DFT results

Calculations on Er(Mg) in ordered Mg0.75Cd0.25Te (No. 215) (ordered alloy, chemical potentials referenced to the elemental phases) with HSE06 hybrid DFT (remark: the guest's 4f shell is frozen; not checked against measurements) yield a formation energy with Fermi level in mid gap of -0.61 eV, a most stable charge with Fermi level in mid gap of 1 e, a formation energy with Fermi level at valence band top (charge +1) of -1.98 eV and a formation energy with Fermi level at valence band top (charge -1) of 3.09 eV.
With RPBE ΔSCF on r²SCAN+rVV10 geometries, we obtain for a C atom (in CH2; bonded to 2 H, and to 3 Ta of the surface) of reacted SiMe3(NMe2) (split into C4H12NSi (on Ta), CH2 (on Ta) and H (on Ta)) on bare θ-TaN(0001), ending in Ta (at a coverage of 1.12/nm²) (remark: its lab check passed, but had no case like this; the surface is metastable, as it has a lower form; other products may be lower) a core-level C 1s binding energy (from the Fermi level, calibrated to one measured line) of 283.36 eV.